Calculated properties

PET-OMAD-S (machine-learned potential) predicts that ScTi3Bi2P2 (space group P-6m2) (P3m1 order with 28% unlike pairs) (remark: doubtful: a label or description may not fit the structure that was computed) has a total energy minus that of the P3m1 configuration in which 24% of pairs are unlike of 0.251 meV atom⁻¹.